crystal & case & functional & remark & binding energy relative to ½ (Me2AlCl)2 in the gas phase (negative = more stable than the free molecule) [eV] \\
\hline
AlMe2Cl adsorbed on α-cristobalite SiO2(101) with 2.4 OSiMe3 and 2.4 OH per nm² & intact molecule, surface coverage 0.61 nm^-2 & HSE06-D3//r²SCAN+rVV10 & not checked against measurements; distant slab atoms move, so it may depend on the cell's size; one of several forms of this termination & -0.52 \\